- HfB2 (space group P6/mmm), interstitial Cl, under 1 bar each of HCl and H2, if no compound forms: r²SCAN (remark: not checked against measurements) log10 of the solubility in Cl atoms per host atom (100 °C) -185.6, log10 of the solubility in Cl atoms per host atom (400 °C) -105.3, log10 of the solubility in Cl atoms per host atom (800 °C) -68.1
- an O vacancy near the interface of SiO2 on relaxed Si0.5Ge0.5(001), 0.1 Å into the Si0.5Ge0.5 from interface 1, total charge 0, reaction: Si-Si + H2 → Si-H + H-Si: RPBE (remark: one path at one site in one model; not checked against measurements) energy of the transition state relative to the neutral site alone and H2 in the gas 2.47 eV, energy of the final state relative to the neutral site alone and H2 in the gas 0.85 eV
- amorphous multicomponent oxide with In, Ga and Zn cations in a mole ratio of 1:3:6, O atom (neighbours Ga at 1.83 Å (which has 4 O), Ga at 1.84 Å (4 O), Zn at 1.99 Å (4 O)), quenched structure 7, no defects: HSE06 ΔSCF on r2SCAN geometries (remark: not checked against measurements; a learned potential made the glass) core-level O 1s binding-energy shift (relative to its element's mean in the defect-free film) 0.16 eV
- glassy InGaZnO₄, O atom (bonded to 3 In and 1 Zn; 3.11 Å from the defect) at an O vacancy holding one H (charge -1; as H on metal; the missing O was bonded to 1 In and 2 Ga; nearest metals Ga at 1.7 Å, Ga at 1.8 Å, In at 2.4 Å, Zn at 2.8 Å and Zn at 3.2 Å): r²SCAN (remark: not checked against measurements; a learned potential made the glass; metals trap two of the electrons, and in HSE06 such forms are almost never as stable as charge +1; without the cell's charged background, about 0.2 eV higher per unit of positive charge; with the core hole its sign may differ) initial-state O 1s binding-energy shift (relative to its element's mean in the defect-free film) -0.46 eV, initial-state O 1s binding-energy shift (relative to the same atom without the defect) -0.19 eV
- orthorhombic RhSi (space group Pnma), Cl interstitial migration, stable configuration: substitutional Cl on the Si sublattice plus the ejected Si atom: RPBE on rescaled r2SCAN geometries (remark: not checked against measurements; the small cell strains the saddle, raising its energy; the barrier for three-dimensional diffusion is at rougher settings; one hop wasn't confirmed by a DFT saddle, so a barrier may be higher) migration barrier for diffusion in three dimensions (without zero-point energy) 1.44 eV, migration barrier for diffusion in three dimensions (with zero-point energy from r2SCAN) 1.43 eV
- cubic In₂O₃, point defect Tc_In, charge +3, spin 1/2, on the In site with 6 O at a mean 2.19 Å, about C2 symmetry, nucleus: In with 6 O at 2.10 to 2.34 Å, 3.4 Å from the atom with the most spin, mean of 2 alike: PBEsol on HSE06 geometries (remark: the isotropic part lacks core polarization) isotropic ¹¹⁵In hyperfine coupling a 184 MHz, axial ¹¹⁵In hyperfine coupling b (A∥ = a + 2b) 6.77 MHz
- free-standing SnO₂ in the rutile structure (P42/mnm, (110) slab, thickness = 6 cation layers), 2×1 in-plane supercell, bare slab, 1 Zn replacing Sn plus 1 O vacancy in a 43 Å² cell, dopants in the topmost cation layer: r2SCAN+rVV10 (remark: this method missed its lab check) segregation energy from the film's middle (negative if favorable) -1.970 eV per Zn
- hexagonal ZrB₂ (space group P6/mmm), point defect Bi_Zr: RPBE on r2SCAN geometries (remark: not checked against measurements; may not be converged with the cell's size) solution energy (against bulk Bi and bulk Zr) 7.99 eV
- aqueous etching reaction in which HF acts with HCl to split the Si–N bond of Si(NHSiH₃)(NH₂)₂-NH₂ (a model cluster for Si3N4), 1 M pre-complexed etchant, +3 explicit H2O, associative route: ωB97M-V/C-PCM//B3LYP-D4 (remark: this method missed its lab check) Gibbs energy of the reactant complex relative to the separated reactants (25 °C) -39.6 kJ/mol, Gibbs energy of the first transition state relative to the separated reactants (Si-O forms, 25 °C) -27.4 kJ/mol, Gibbs energy of the first intermediate relative to the separated reactants (adduct, 25 °C) -51.1 kJ/mol, Gibbs energy of the second intermediate relative to the separated reactants (adduct, 25 °C) -46.6 kJ/mol, Gibbs energy of the third intermediate relative to the separated reactants (adduct, 25 °C) -95.4 kJ/mol, Gibbs energy of the fourth intermediate relative to the separated reactants (adduct, 25 °C) -93.5 kJ/mol
- amorphous ZrO₂/amorphous Al₂O₃ heterostructure, O atom (bonded to 2 Al at 1.74 Å and 1 Zr at 2.50 Å; 1.7 Å from the defect's centre; 1.8 Å into the amorphous Al2O3 from the interface) at an O vacancy (charge +2; 3.0 Å into the amorphous Al2O3 from the interface) in a stack: r2SCAN ΔSCF on HSE06 geometries (remark: atoms' shifts narrowly missed their lab check; one small model of the interface; includes a wider rearrangement of the stack) core-level O 1s binding-energy shift (relative to the same atom without the defect) 0.40 eV
- single Re atom on freestanding 1T-PtS₂ monolayer with one S vacancy in the top S layer: RPBE on r2SCAN+rVV10 geometries (remark: not checked against measurements; the saddle is unconfirmed; a trap on the path costs more to leave; from below, a trap on the path costs more to leave) barrier to pass through the sheet from where it lands (from above) 3.16 eV, barrier to pass through the sheet from where it lands (from below) 0.68 eV
- amorphous multicomponent oxide with In, Ga and Zn cations in a mole ratio of 2:1:2, O atom (neighbours Ga at 1.81 Å (which has 4 O), Zn at 2.01 Å (3 O), In at 2.43 Å (6 O), In at 2.51 Å (6 O); 3.15 Å from the defect) at an O vacancy (charge 0; the missing O was bonded to 3 In and 1 Zn; nearest metals In at 1.7 Å, Zn at 1.8 Å, In at 2.1 Å, In at 2.6 Å and Zn at 3.5 Å): LAK with a full core hole on r2SCAN geometries (remark: such values missed their lab check; a learned potential made the glass) shift of the onset of the O K-edge absorption (relative to the same atom without the defect) -0.27 eV, shift of the centroid of the O K-edge absorption (relative to the same atom without the defect) -0.40 eV
- Mg adatom on Mo(100): GGA-PBEsol (remark: the same calculation in r2SCAN+rVV10 missed its lab check on barriers) hopping diffusion barrier in the easiest direction 0.539 eV
- Ru_6 cluster on α-cristobalite SiO₂(101) (4.9 NH₂/nm²), lowest-energy isomer identified, without surface reaction: GGA-PBEsol (remark: the same calculation in r2SCAN+rVV10 missed its lab check; may include a change of the surface itself; an atom lies within the surface; includes the cost of raising sunken adatoms to the surface; includes a change of depth between the clusters; a cluster reacted with the surface in this method; the flat form may be barely stable, or a saddle; the surface is metastable, as it has a lower form; the flat form isn't level) energy to detach one atom as an isolated adatom 1.99 eV
- bare Cu(100), O atom (bonded to 2 O) of intact adsorbed O3, coverage 0.99 per nm²: PBEsol ΔSCF on r2SCAN+rVV10 geometries (remark: at best metastable, as a reacted form is lower) core-level O 1s binding energy (from the Fermi level, calibrated to one measured line) 532.37 eV
- the reaction CH2CHCHCH* → CHCHCHCH* + H* on Hf/N-terminated HfN(100): rev-vdW-DF2 C-H distance in the transition state (breaking bond) 1.79 Å, magnitude of the transition state's imaginary frequency (rigid slab) 758 cm-1, net Bader charge on the adsorbate in the transition state -1.74 e, zero-point correction to the forward barrier -0.12 eV
- bare NiSi (010) substrate (Pnma axes, b < a, c), Sn atom (bonded to 4 N, and to Si and Ni of the surface) of intact adsorbed Sn(NMe2)4, surface coverage 0.44 nm⁻²: PBEsol ΔSCF on r2SCAN+rVV10 geometries (remark: its lab check passed, but had no case like this; the thin slab distorts; the surface is metastable, as it has a lower form; its calibration, in a metal, may not carry over; at best metastable, as a reacted form is lower) core-level Sn 3d5/2 binding energy (from the Fermi level, calibrated to one measured line) 485.08 eV
- zinc-blende GaSb (space group F-43m), interstitial Mg, charge +2, no free-carrier scattering, 1e20 defects/cm³: r2SCAN + T-matrix and Boltzmann transport (remark: this method missed its lab check on dopants that give free carriers; the defect's scattering is probably a little low) mean phonon-defect scattering rate from the force-constant change alone (0.5 THz) 0.0068 ns⁻¹, mean phonon-defect scattering rate from the force-constant change alone (1 THz) 0.22 ns⁻¹, mean phonon-defect scattering rate from the force-constant change alone (1.5 THz) 9.6 ns⁻¹, mean phonon-defect scattering rate from the force-constant change alone (2 THz) 37 ns⁻¹, mean phonon-defect scattering rate from the force-constant change alone (3 THz) 21 ns⁻¹
- Cl substituting for Si at the coincidence interface of C54 TiSi₂(001) with N-terminated TiN(111), solute coverage of one atom per 1.38 nm², surface unit cells matched 7:19, relative rotation 4.2°, -3.1% and -3.6% strain on TiN, a < b < c setting: RPBE (remark: not checked against measurements; an idealized interface, with no sites tried inside the TiN; may depend strongly on the coverage) segregation energy from a substitutional site in bulk TiSi2 (negative if bound) (most stable site) -1.86 eV
- hydroxylated α-Al₂O₃(0001), with 5.1 terminal OH and 5.1 bridging OH per nm², reaction O-H* + ZrCl4 → O-ZrCl3* + HCl (first ligand exchange), A_cell = 1.37 nm²: rev-vdW-DF2//r2SCAN+rVV10 (remark: not checked against measurements; includes a rearrangement of the surface; other bonds change too) adsorption energy before reaction (negative if bound) -1.67 eV
- GeSe with an amorphous structure, one Ar atom, at one cell's bottleneck, in a ring of 8 Ge and 5 Se atoms, centred 1.97 Å from the nearest atom of the undisturbed glass, closest contact Ar to Se 2.93 Å: PBE0-D3(BJ) on r2SCAN+rVV10 geometries (remark: not checked against measurements; a learned potential made the glass; the top is approximate, as no saddle converged) barrier to permeation (highest point of the easiest path through the glass, relative to the free gas) 1.50 eV, barrier to diffusion (highest point of the easiest path through the glass, relative to the lowest site) 1.69 eV
- cubic CeO₂, point defect Ir_Ce: HSE (remark: this charge state isn't settled) distance from the Ir atom to its nearest neighbour, O (charge +7) 1.84 Å, displacement of the Ir atom from the lattice site (charge +7) 0.59 Å, distance from the Ir atom to its nearest neighbour, O (charge +6) 1.86 Å, displacement of the Ir atom from the lattice site (charge +6) 0.55 Å, distance from the Ir atom to its nearest neighbour, O (charge +4) 1.86 Å, displacement of the Ir atom from the lattice site (charge +4) 0.33 Å
- β-Si₃N₄(0001) with 6.0 NH₂ and 6.0 NH per nm² after 4.0 NH₂ per nm² were exchanged for F, one impact of a neutral 50 eV Ar atom, incident normal to the surface, aimed at a point 0.1 Å from the highest Si atom, on a line 0.54 Å from H 0.8 Å above the top and 0.95 Å from N at the top, slab at 0 K, depths below the host's highest atom, with negative values above it: r2SCAN molecular dynamics (remark: one trajectory, not a mean) depth of the projectile (at 29.5 fs) 0.02 Å, depth of the projectile (at 31.7 fs) 0.17 Å, depth of the projectile (at 57.2 fs) 0.21 Å, depth of the projectile (at 74.9 fs) -0.29 Å, depth of the projectile (at 92.5 fs) -0.85 Å, depth of the projectile (at 126 fs) -1.96 Å
- Si, (Pt_Si–S_Si) defect complex, charge -2, atom: Si with 1 S at 2.10 Å, 2 Si at 2.34 to 2.35 Å and 1 Pt at 2.41 Å, 2.1 Å from the defect: r2SCAN ΔSCF (remark: such values missed their lab check; one k-point can split like atoms by about 0.3 eV; the frozen core may make Si's shifts 10 to 20% too large) core-level Si 2p binding-energy shift (relative to the perfect crystal) -0.39 eV, initial-state part of the Si 2p shift (relative to the perfect crystal) -0.37 eV, final-state (screening) part of the Si 2p shift (relative to the perfect crystal) -0.02 eV